Calculated properties

According to rSCAN, cubic Fe-Ru compound FeRu$_7$ (No. 225) (in the TiRu$_7$ lattice) has a density of states within about 0.2 eV of the Fermi level of 1.001 states/eV per atom, a spin polarisation near the Fermi level of -0.13 % and a largest spin moment on one atom of 2.826 μB.

According to MS-B86bl, tetragonal barium lanthanum aluminum oxide (BaLaAl$_2$O$_6$) (No. 123) has a density of states within about 0.2 eV of the Fermi level of 0.728 states/eV per atom.

According to r2SCAN, tetragonal KLaZrSnO$_6$ (No. 82) (ε$_{biax}$ = +1% in the (110) plane) has a strain normal to the (110) plane of -0.686 %.

According to r2SCAN, monoclinic bismuth ruthenium titanium oxide (Bi$_2$RuTiO$_6$) (No. 12) has a calculated band gap of 0.0 eV.